* an intermediate of the gas-phase reaction Hf(CH3)2Cp2 + Si(OH)3(Si(OH)3) → Hf(Si(OH)3)(CH3)Cp2 + Si(OH)3(CH3), singlet, whose only reacting bonds are the old Si-Si and the new Si-C; second reactant: a molecular model of an oxygen vacancy, which is an Si-Si bond; surface modeled: silica: PBE0-D3(BJ)//ωB97X-D3(BJ) (remark: not checked against measurements) enthalpy change from the free reactants at 298 K -80.5 kJ/mol
* complex of IrH(PF₃)₄ with atomic chlorine that precedes the gas-phase abstraction yielding Ir(PF₃)₄ and HCl, doublet state: PBE0-D3(BJ)//ωB97X-D3(BJ) (remark: not checked against measurements; strong spin-orbit coupling is left out) enthalpy change from the free reactants at 298 K -110.8 kJ/mol
* exit-channel complex of the gas-phase MoOCl₃ + SiH₂Cl₂ → MoO(SiHCl₂)Cl₂ + HCl silylation, doublet state: PBE0-D3(BJ)//ωB97X-D3(BJ) (remark: not checked against measurements) enthalpy change from the free reactants at 298 K 32.8 kJ/mol
* product complex of the gas-phase abstraction Co(tmeda)Cl2 + O → Co(CH3N(CH2)CH2CH2N(CH3)CH3)Cl2 + OH, quartet; tmeda: tetramethylethylenediamine: PBE0-D3(BJ)//ωB97X-D3(BJ) (remark: not checked against measurements) enthalpy change from the free reactants at 298 K -308.4 kJ/mol
* reactant complex of the gas-phase abstraction Ni(tmeda)Cl2 + Cl → Ni(CH3N(CH3)CH2CHN(CH3)CH3)Cl2 + HCl, doublet; tmeda: tetramethylethylenediamine: PBE0-D3(BJ)//ωB97X-D3(BJ) (remark: not checked against measurements; spin-contaminated) enthalpy change from the free reactants at 298 K -90.6 kJ/mol
* intermediate of the gas-phase ligand exchange Ru(MeCp)2 + Al(CH3)3 → Ru(MeCp)(CH3) + Al(MeCp)(CH3)2, 2S+1 = 1, both reactant-side and product-side bonds present: r2SCAN-D4//ωB97X-D3(BJ) (remark: not checked against measurements) enthalpy change from the free reactants at 298 K 108.2 kJ/mol
* complex of Si(OCH₃)₄ with atomic oxygen that precedes the gas-phase abstraction yielding Si(OCH₂)(OCH₃)₃ and OH, on the triplet surface: PBE0-D3(BJ)//ωB97X-D3(BJ) (remark: not checked against measurements) enthalpy change from the free reactants at 298 K -7.6 kJ/mol
* precursor complex in the gas-phase ligand metathesis of WBr₅ with TiCl₄ giving WBr₄Cl and TiBrCl₃, doublet state: ωB97M-V//ωB97X-D3(BJ) (remark: not checked against measurements; strong spin-orbit coupling is left out) enthalpy change from the free reactants at 298 K -16.4 kJ/mol
* reactant complex (RC) of the protolysis Ga(C₂H₅)(OH)₂(g) + H₂O(g) → Ga(OH)₃(g) + C₂H₆(g), singlet spin state: PW6B95-D3(BJ)//ωB97X-D3(BJ) (remark: not checked against measurements) enthalpy change from the free reactants at 298 K -53.2 kJ/mol
* SnH(CH₃)₃···BH₂CH₃ product complex formed by gas-phase ligand exchange between Sn(CH₃)₄ and BH₃, singlet spin state: PW6B95-D3(BJ)//ωB97X-D3(BJ) (remark: not checked against measurements) enthalpy change from the free reactants at 298 K -81.4 kJ/mol
* intermediate in the oxidative addition reaction CuI + CH₄ → CuH(CH₃)I in the gas phase, 2S+1 = 1, both reactant-side and product-side bonds present: ωB97M-V//ωB97X-D3(BJ) (remark: not checked against measurements) enthalpy change from the free reactants at 298 K -52.6 kJ/mol
* the reactant complex of the gas-phase protolysis ReCl5 + (CH3)2NNH2 → Re(CH3N(CH3)NH)Cl4 + HCl, triplet: PW6B95-D3(BJ)//ωB97X-D3(BJ) (remark: not checked against measurements; strong spin-orbit coupling is left out) enthalpy change from the free reactants at 298 K -118.4 kJ/mol
* intermediate formed when NbHF₄ undergoes gas-phase ligand exchange with BH₃ to yield NbH₂F₃ and BH₂F, 2S+1 = 1, both reactant-side and product-side bonds present: r2SCAN-D4//ωB97X-D3(BJ) (remark: not checked against measurements) enthalpy change from the free reactants at 298 K -76.2 kJ/mol
* reactant complex of the gas-phase abstraction MoH2(EtCp)2 + OH → MoH2(cyclo[C(CH2CH2)CHCHCHCH])(EtCp) + H2O, doublet state: ωB97M-V//ωB97X-D3(BJ) (remark: not checked against measurements) enthalpy change from the free reactants at 298 K -137.2 kJ/mol
* W(CH₃)₄F₂···Al(CH₃)₂F product complex formed by gas-phase ligand exchange between W(CH₃)₃F₃ and Al(CH₃)₃, singlet spin state: PW6B95-D3(BJ)//ωB97X-D3(BJ) (remark: not checked against measurements) enthalpy change from the free reactants at 298 K -164.1 kJ/mol
* reactant complex of the gas-phase abstraction Sc(Me-amd)3 + CH3 → Sc(CH3NC(CH2)NCH3)(Me-amd)2 + CH4, doublet; Me-amd: N,N'-dimethylacetamidinate: PW6B95-D3(BJ)//ωB97X-D3(BJ) (remark: not checked against measurements) enthalpy change from the free reactants at 298 K -11.7 kJ/mol